Simulation summary

Crystal	Symmetry	System	expt.	Theory	Remark	Result
In2GaSb3	P3m1, no. 156	-	-	r2SCAN	-	ρ_calc 5.550 g/cm^3; nearest-neighbor distance averaged over all atoms 2.748 Å; lattice parameter a 4.542 Å; c lattice constant 22.26 Å; avg. NN distance at the Sb site (4 neighbors) 2.783 Å
HgBeZn2S2Se2	P2, no. 3	sheared by +4.5% between the [001] and [010] axes	-	r2SCAN	without LO-TO splitting	maximum zone-center phonon frequency (no LO-TO splitting) 473 cm⁻¹
Sc4TeSe5	C2	-	-	HSE06	-	mixing enthalpy with respect to R-3c Sc2Se3 and R-3c Sc2Te3 15.88 meV per atom
Pt7Al	Fm-3m, no. 225	-	-	PET-MAD-S 1.6 (machine-learned potential)	without LO-TO splitting	maximum zone-center phonon frequency (no LO-TO splitting) 212 cm⁻¹
HfTiC	Pmn2_1, no. 31	-	-	HSE06	-	mean atomic volume 14.7 Å³ per atom
ordered Zn0.5Hg0.5Se	Cm, no. 8	-	-	r2SCAN	-	mean atomic volume 26.0 Å³ per atom
ordered Cd0.5Zn0.5Te	I-42d, no. 122	-	-	r2SCAN	-	relative energy vs. the R3m polymorph -17.96 meV per atom
CdSiP2	I-42d	-1% biaxial strain in the (100) plane	unstrained CdSiP2 (I-42d): refractive index = 3.379 (at 632.8 nm, along c, 300 K)	r2SCAN	-	lowest Γ-point phonon frequency excluding acoustic modes (imaginary reported as negative) 68.49 cm⁻¹; ⟨ε_∞⟩ 9.595; directionally averaged long-wavelength refractive index 3.098